Cu2O (Pn-3m) by PET-OMAD-S (machine-learned potential) => bulk modulus 124 GPa [experiment: bulk modulus = 111.96 GPa (298 K, adiabatic)]
Rb2AgSbBr6 (Fm-3m) by PBEsol => volume 33.6 Å³ per atom
HgZnTe2 (R-3m) by vdW-DF-cx => density of states within about 0.2 eV of the Fermi level 0.544 states/eV per atom, mean Fermi velocity 6.036 10⁵ m/s
CdZnSe2 (P3m1), +0.5% biaxial strain in the (0001) plane by PET-MAD-S 1.6 (machine-learned potential) => volume 25.9 Å³ per atom
MgCd2HgSe4 (Pmm2) by PBE => bulk modulus 44 GPa
zinc-blende GaSb by PBEsol+D3(BJ) => volume 28.2 Å³ per atom
RuSi (P213), on the lattice of CoSi by r2SCAN => Poisson's ratio (Hill average) 0.334, longitudinal speed of sound in a polycrystal 9.319 km/s, transverse speed of sound in a polycrystal 4.654 km/s, elastic Debye temperature 709.3 K
Co4NiSi10 (Immm), -1.6% biaxial strain in the (001) plane by r2SCAN => lattice constant a 3.701 Å, lattice constant b 5.231 Å, lattice constant c 19.06 Å, density 5.177 g/cm³, mean distance to the nearest neighbour 2.277 Å, shortest distance from Co to its first shell of neighbours 2.271 Å
SnGeO2 (Cmc2_1) by rev-vdW-DF2 => volume 16.5 Å³ per atom
PbSnF4 (C222_1), +1% biaxial strain in the (010) plane by r2SCAN => volume 17.9 Å³ per atom
Sc2TaNbO8 (P1) by PBEsol => volume 11.7 Å³ per atom
BaSnO2 (P4mm) by optB88-vdW => mean electron mass 0.44 electron masses